DFT results

When orthorhombic CoTiTa₂O₈ (Cmmm) is calculated with r2SCAN+U, the net spin moment is 0.00 μB/atom.
When tetragonal Be₂Si₂C₃ (I-4m2) is calculated with r2SCAN+rVV10, the net spin moment is 0.00 μB/atom.
We ran r²SCAN on cubic Ni₂AlSi (Fm-3m) and found that its net spin moment is 0.00 μB/atom.
We ran r2SCAN+rVV10 on Cu2CdGeTe4 (I-42m) and found that its net spin moment is 0.00 μB/atom.
We ran r2SCAN+rVV10 on orthorhombic HfSnS₃ (Pnma) and found that its net spin moment is 0.00 μB/atom.
When monoclinic Cd₂GaF₇ (C2/m) is calculated with r²SCAN, the net spin moment is 0.00 μB/atom.
When Pb4MgSe5 (C2/m) is calculated with r2SCAN+rVV10, the net spin moment is 0.00 μB/atom.
We ran r²SCAN on CsAsO3 (P-421c) and found that its net spin moment is 0.00 μB/atom.
We ran r²SCAN on BaHfInP3 (Cmcm) and found that its net spin moment is 0.00 μB/atom.
We ran r²SCAN on BaBi4Ti2Sn2O15 (Cmc21) and found that its net spin moment is 0.00 μB/atom.
When MgCuSb (I-4c2) is calculated with r²SCAN, the net spin moment is 0.00 μB/atom.
We ran optB86b-vdW on rhombohedral K₂Pt₃SnS₆ (R-3m) and found that its net spin moment is 0.00 μB/atom.
When monoclinic TiWO₅ (P2₁/c) is calculated with r2SCAN+U, the net spin moment is 0.00 μB/atom.
We ran r²SCAN on rhombohedral Pr₃Th₄N₇ (R3) (remark: 4f moments left out) and found that its net spin moment is 0.00 μB/atom.
We ran r²SCAN on triclinic Rb₄Re₂O₉ (P1) and found that its net spin moment is 0.00 μB/atom.
We ran r2SCAN+rVV10 on monoclinic Sc₂Ti₅Ge₂N₁₀ (P2/m) and found that its net spin moment is 0.00 μB/atom.
When rhombohedral LaAc₃Si₃ (R3c) is calculated with HSEsol, the net spin moment is 0.00 μB/atom.
When hexagonal Nb₅MoB₁₂ (P6/mmm) is calculated with r²SCAN, the net spin moment is 0.00 μB/atom.
When zinc blende silver iodide is calculated with r²SCAN, the net spin moment is 0.00 μB/atom.
We ran r2SCAN+U on orthorhombic Tl₂VO₃ (Pnma) (remark: the magnetic order is undecided) and found that its net spin moment is 0.17 μB/atom.
We ran r2SCAN+U on monoclinic Ag₄NiMnAl₂O₈ (P2/m) (remark: the magnetic order is undecided) and found that its net spin moment is 0.06 μB/atom.
We ran r2SCAN+rVV10 on orthorhombic K₂AgInSb₂ (Ibam) and found that its net spin moment is 0.00 μB/atom.
We ran r²SCAN on TaNb2HO3 (P4/mmm) and found that its net spin moment is 0.00 μB/atom.
We ran r2SCAN+rVV10 on triclinic KAlSn₅ (P1) and found that its net spin moment is 0.00 μB/atom.